Computed values

| Formula | Symmetry | Theory | Result |
|---|---|---|---|
| Cs6ZnCoO5 | Cm | r2SCAN+U+rVV10 | n(O 2p) per atom summed over filled states 5.3; occupied O 2p band centre relative to the VBM -1.85 eV |
| Cs₄AgIBr₂ | P2/m, monoclinic | r2SCAN+rVV10 | n(Cs 5p) per atom summed over filled states 6.0; occupied Cs 5p band centre relative to the VBM -8.72 eV; n(Ag 4d) per atom summed over filled states 10; occupied Ag 4d band centre relative to the VBM -2.79 eV; n(I 5p) per atom summed over filled states 5.8; occupied I 5p band centre relative to the VBM -2.21 eV |
| Cu₂CoGeSe₄ | I4̄, tetragonal | r²SCAN | n(Cu 3d) per atom summed over filled states 9.7; occupied Cu 3d band centre relative to the VBM -2.07 eV; n(Co 3d) per atom summed over filled states 7.5; occupied Co 3d band centre relative to the VBM -2.78 eV; n(Ge 4s) per atom summed over filled states 1.4; occupied Ge 4s band centre relative to the VBM -9.90 eV |
| CdZn4Se4S | Imm2 | r²SCAN | n(Cd 4d) per atom summed over filled states 10; occupied Cd 4d band centre relative to the VBM -7.96 eV; n(Zn 3d) per atom summed over filled states 10; occupied Zn 3d band centre relative to the VBM -6.32 eV; n(Se 4p) per atom summed over filled states 5.2; occupied Se 4p band centre relative to the VBM -2.35 eV |
| CuZn₂Ga | P4/mmm, tetragonal | r²SCAN | n(Cu 3d) per atom summed over filled states 9.8; occupied Cu 3d band center relative to the Fermi level -3.62 eV; n(Zn 3d) per atom summed over filled states 10; occupied Zn 3d band center relative to the Fermi level -7.99 eV; n(Ga 4s) per atom summed over filled states 1.6; occupied Ga 4s band center relative to the Fermi level -6.57 eV |
| Hf₄ZnC₂S | P6̄m2, hexagonal | r²SCAN | n(Hf 5d) per atom summed over filled states 3.0; occupied Hf 5d band center relative to the Fermi level -3.20 eV; n(Zn 3d) per atom summed over filled states 9.9; occupied Zn 3d band center relative to the Fermi level -6.77 eV; n(C 2p) per atom summed over filled states 3.4; occupied C 2p band center relative to the Fermi level -3.64 eV |
| Zr₃Ir₄Ge₂Si₂ | Immm, orthorhombic | r²SCAN | n(Ge 4p) per atom summed over filled states 3.0; occupied Ge 4p band center relative to the Fermi level -3.80 eV; n(Si 3p) per atom summed over filled states 2.9; occupied Si 3p band center relative to the Fermi level -4.74 eV |
| NH4NiGa2(PO4)3·2H2O | C2/c | r2SCAN+U | n(Ga 4s) per atom summed over filled states 0.5; occupied Ga 4s band centre relative to the VBM -7.65 eV; n(Ga 4p) per atom summed over filled states 0.8; occupied Ga 4p band centre relative to the VBM -5.25 eV; n(P 3p) per atom summed over filled states 1.1; occupied P 3p band centre relative to the VBM -5.17 eV |
| ScTiRh₄Al₂ | P4/mmm, tetragonal | r²SCAN | n(Sc 3d) per atom summed over filled states 1.8; occupied Sc 3d band center relative to the Fermi level -3.30 eV; n(Ti 3d) per atom summed over filled states 2.7; occupied Ti 3d band center relative to the Fermi level -3.18 eV; n(Rh 4d) per atom summed over filled states 8.4; occupied Rh 4d band center relative to the Fermi level -3.48 eV |
| Ni₂Pt₆Ga | P4₂/mnm, tetragonal | r²SCAN | n(Ga 4p) per atom summed over filled states 2.3; occupied Ga 4p band center relative to the Fermi level -4.93 eV |
| MnPtSbO6 | C2/c | r2SCAN+U | n(Sb 5p) per atom summed over filled states 1.0; occupied Sb 5p band centre relative to the VBM -5.86 eV; n(O 2p) per atom summed over filled states 5.0; occupied O 2p band centre relative to the VBM -3.83 eV |
| Ti3ON | R3c | r²SCAN | n(Ti 3d) per atom summed over filled states 2.7; occupied Ti 3d band center relative to the Fermi level -2.41 eV; n(O 2p) per atom summed over filled states 4.9; occupied O 2p band center relative to the Fermi level -7.64 eV; n(N 2p) per atom summed over filled states 4.2; occupied N 2p band center relative to the Fermi level -5.31 eV |
| RuCuZn | P4/nmm, tetragonal | r²SCAN | n(Ru 4d) per atom summed over filled states 7.4; occupied Ru 4d band center relative to the Fermi level -2.94 eV; n(Cu 3d) per atom summed over filled states 9.8; occupied Cu 3d band center relative to the Fermi level -3.14 eV; n(Zn 3d) per atom summed over filled states 10; occupied Zn 3d band center relative to the Fermi level -7.44 eV |
| C₂H₆NiO₆ | P2₁/c, monoclinic | r2SCAN+U+rVV10 | n(O 2p) per atom summed over filled states 4.9; occupied O 2p band centre relative to the VBM -3.65 eV |
| Ca₂Cu₃Ga₄Si | P4̄m2, tetragonal | r²SCAN | n(Cu 3d) per atom summed over filled states 9.7; occupied Cu 3d band center relative to the Fermi level -3.37 eV; n(Ga 4s) per atom summed over filled states 1.3; occupied Ga 4s band center relative to the Fermi level -6.45 eV; n(Ga 4p) per atom summed over filled states 2.6; occupied Ga 4p band center relative to the Fermi level -2.98 eV |
| TlSnAsSe₃ | P2₁/m, monoclinic | r2SCAN+rVV10 | n(As 4s) per atom summed over filled states 1.9; occupied As 4s band centre relative to the VBM -10.39 eV; n(As 4p) per atom summed over filled states 2.7; n(Se 4p) per atom summed over filled states 4.4; occupied Se 4p band centre relative to the VBM -3.02 eV |
| Ti₄Zn₅ | I4/mmm, tetragonal | r²SCAN | n(Ti 3d) per atom summed over filled states 3.2; occupied Ti 3d band center relative to the Fermi level -1.24 eV; n(Zn 3d) per atom summed over filled states 9.9; occupied Zn 3d band center relative to the Fermi level -7.28 eV |
| MnGe | P6/mmm, hexagonal | r²SCAN | n(Mn 3d) per atom summed over filled states 5.9; occupied Mn 3d band center relative to the Fermi level -2.26 eV; n(Ge 4s) per atom summed over filled states 1.5; occupied Ge 4s band center relative to the Fermi level -9.05 eV; n(Ge 4p) per atom summed over filled states 2.9; occupied Ge 4p band center relative to the Fermi level -3.52 eV |
| USI3 | Imma | r2SCAN+rVV10 | n(U 6d) per atom summed over filled states 2.6; n(U 5f) per atom summed over filled states 2.8; occupied U 5f band centre relative to the VBM -0.83 eV; n(S 3p) per atom summed over filled states 4.2; occupied S 3p band centre relative to the VBM -1.95 eV; n(I 5p) per atom summed over filled states 5.1 |
| La₆Zr₈F₄₇ | C2, monoclinic | r²SCAN | n(La 5d) per atom summed over filled states 0.9; occupied La 5d band center relative to the Fermi level -8.60 eV; n(La 4f) per atom summed over filled states 0.2; occupied La 4f band center relative to the Fermi level -7.68 eV; n(Zr 4d) per atom summed over filled states 1.6; occupied Zr 4d band center relative to the Fermi level -8.32 eV |
| Bi₃CuO₆ | P2/m, monoclinic | r²SCAN | n(O 2p) per atom summed over filled states 5.0; occupied O 2p band centre relative to the VBM -2.79 eV |
| Mg₅MnO₆ | C2/m, monoclinic | r2SCAN+U | n(Mn 3d) per atom summed over filled states 5.2; occupied Mn 3d band centre relative to the VBM -2.48 eV; n(O 2p) per atom summed over filled states 5.5; occupied O 2p band centre relative to the VBM -3.68 eV |
| YCo | Pnma, orthorhombic | r²SCAN | n(Y 4d) per atom summed over filled states 2.1; occupied Y 4d band center relative to the Fermi level -1.85 eV; n(Co 3d) per atom summed over filled states 7.9; occupied Co 3d band center relative to the Fermi level -2.20 eV |
| Na2OsF6 | P-31m | r²SCAN | n(Os 5d) per atom summed over filled states 5.4; occupied Os 5d band centre relative to the VBM -4.06 eV; n(F 2p) per atom summed over filled states 5.6; occupied F 2p band centre relative to the VBM -5.72 eV |